With DFT-r2SCAN, we obtain for InAs [F-43m] (in compression along [100], other stresses relaxed) an interatomic distance of the most elongated In-As neighbor pair at 0% strain in compression of 2.646 Å, an interatomic distance of the most elongated In-As neighbor pair at 0.8% strain in compression of 2.644 Å, an interatomic distance of the most elongated In-As neighbor pair at 2% strain in compression of 2.641 Å, an interatomic distance of the most elongated In-As neighbor pair at 4% strain in compression of 2.637 Å, an interatomic distance of the most elongated In-As neighbor pair at 6% strain in compression of 2.635 Å and an interatomic distance of the most elongated In-As neighbor pair at 8% strain in compression of 2.633 Å.